Formula; Space group; Case; Functional; Remark; net magnetic moment μ [μB/atom]
Ti2Ta2AgCu5; P4mm; -; DFT (r2SCAN); -; 0.09
AuCuFe2O4; P-6m2; under biaxial strain of -2.4% in the (0001) plane; DFT (PBEsol); doubtful: it relaxed to a cell whose proportions differ from the given one's by over 8%; 0.27